Computed values

A defect pair of a N-for-O substitution and a Si-for-Zr substitution (N_O–Si_Zr) in m-ZrO₂ (charge 0, spin 1/2, on the O site with 4 Zr at a mean 2.21 Å, about C1 symmetry, nucleus: Zr with 6 O at 2.00 to 2.27 Å and 1 N at 2.86 Å, 2.86 Å from the atom with the most spin) was studied in DD-PBE0 on HSE06 geometries (remark: this charge is never the stable one; the isotropic part is numerically unsure by about 3 MHz; the isotropic part lacks core polarization), where its isotropic ⁹¹Zr HFCC equals -0.48 MHz.